Task: estimate the LAK on r²SCAN geometries result for an O atom (bonded to 2 In and 1 Ga at 1.84 to 2.13 Å) in low-density amorphous InGaZnO4 (4.75 g/cm³) (defect-free, quenched sample 3) (remark: such values missed their lab check; a learned potential made the glass).
Answer: quadrupole coupling C_Q of ¹⁷O 4.76 MHz